MACE-MPA-0 (machine-learned potential) predicts that a (0001) slab of hcp Ba [P63/mmc, hexagonal] (10.7 Å thick film) has a γ_surf of 0.2 J/m^2.
HSE gives the (11-20) surface of Sc2PBi [R3m] (3.7 Å film) (remark: doubtful: it includes the strain energy of another functional's geometry) a γ_surf of 0.8 J/m^2.
PET-OMat-S (machine-learned potential) predicts that a (010) slab of orthorhombic CoSe2 (17.2 Å thick film) has a γ_surf of 0.4 J/m^2.
r²SCAN predicts that a (001) slab of Ag8Pd3 [C2/m, monoclinic] (9.8 Å thick film) has a γ_surf of 1.4 J/m^2.
HISS gives a (101) slab of Au2SiTe4 [I-42m, tetragonal] (15.6 Å thick film) (remark: doubtful: it includes the strain energy of another functional's geometry) a γ_surf of 0.2 J/m^2.
GGA-PBEsol predicts that the (110) surface of V8AlGe2 [C2/m] (7.9 Å film) has a γ_surf of 2.8 J/m^2.
SOGGA gives a (11-20) slab of AsIn4P3 [P3m1, trigonal] (4.2 Å thick film) (remark: doubtful: it includes the strain energy of another functional's geometry) a γ_surf of 0.5 J/m^2.
GGA-PBEsol gives a (010) slab of MgS3Zn2 [Imm2, orthorhombic] (5.8 Å thick film) a γ_surf of 0.5 J/m^2.